Formula & Symmetry & Case & Method & Remark & Result \\
\hline
Li2AgGa3O6 & C2/m & - & DFT (PBEsol) & - & mean electronic relative permittivity 4.230; long-wavelength refractive index (mean over directions) 2.057 \\
Rb2LiTlI4 & P2/m & - & DFT (PBEsol) & - & mean electronic relative permittivity 3.807; long-wavelength refractive index (mean over directions) 1.951 \\
Ba4Po3Te & Pm-3m & - & DFT (PBEsol) & - & mean electronic relative permittivity 6.913; long-wavelength refractive index (mean over directions) 2.629; birefringence (extraordinary less ordinary index) 0.000 \\
InScAl$_{3}$N$_{5}$ & R3m, rhombohedral & +2.4% axial strain in the [0001] direction & AK13 & - & mean electronic relative permittivity 5.102; long-wavelength refractive index (mean over directions) 2.259 \\
BaPbZr$_{2}$O$_{6}$ & Imm2, orthorhombic & - & HLE16 & - & mean electronic relative permittivity 4.745; long-wavelength refractive index (mean over directions) 2.178 \\
ordered CdS$_{0.8}$Se$_{0.2}$ & I$\bar{4}$, tetragonal & - & DFT (PBEsol) & doubtful & mean electronic relative permittivity 6.743; mean lattice thermal conductivity at 300 K 9.854 W/(m K); lattice thermal conductivity across the c axis at 300 K 10.32 W/(m K); lattice thermal conductivity along the c axis at 300 K 8.913 W/(m K); mean lattice thermal conductivity at 300 K with a single isotope of each element 10.12 W/(m K); long-wavelength refractive index (mean over directions) 2.597 \\
Bi$_{2}$SeO$_{6}$ & Ccce, orthorhombic & - & EV93 & - & mean electronic relative permittivity 5.146; long-wavelength refractive index (mean over directions) 2.268 \\
LiBrF$_{2}$ & P6$_{3}$/mmc, hexagonal & - & r²SCAN+D3(BJ) & doubtful & mean electronic relative permittivity 2.673; long-wavelength refractive index (mean over directions) 1.635 \\
Cd$_{2}$MgHg$_{2}$ZnS$_{6}$ & Cm, monoclinic & -3% biaxial strain parallel to (001), zero out-of-plane strain & DFT (PBEsol) & doubtful & mean electronic relative permittivity 6.766; long-wavelength refractive index (mean over directions) 2.601 \\
CdSnSeO6 & P312 & - & HLE16 & - & mean electronic relative permittivity 3.501; long-wavelength refractive index (mean over directions) 1.871 \\
Al2IBr & C2/m & - & r²SCAN+D3(BJ) & doubtful & mean electronic relative permittivity 5.250; long-wavelength refractive index (mean over directions) 2.291 \\
KNaGe2H6 & Pm & - & BLYP & - & mean electronic relative permittivity 3.765; long-wavelength refractive index (mean over directions) 1.940 \\
CaZnTa$_{2}$N$_{2}$O$_{4}$ & I$\bar{4}$2m, tetragonal & - & DFT (PBEsol) & doubtful & mean electronic relative permittivity 9.209; long-wavelength refractive index (mean over directions) 3.035 \\
Cd$_{4}$BeTe$_{5}$ & R3m, rhombohedral & ε = +2% along [0001], all other strain components zero & DFT (r2SCAN) & doubtful & mean electronic relative permittivity 7.454; long-wavelength refractive index (mean over directions) 2.730 \\
K$_{3}$BO$_{3}$ & P6$_{3}$/m, hexagonal & - & r²SCAN+D3(BJ)-ATM & - & mean electronic relative permittivity 1.986; long-wavelength refractive index (mean over directions) 1.409 \\
ordered Cd$_{0.5}$Zn$_{0.5}$Se & P$\bar{4}$m2, tetragonal & (001) biaxial strain, ε = -1% & DFT (PBEsol) & doubtful & mean electronic relative permittivity 8.582; long-wavelength refractive index (mean over directions) 2.929 \\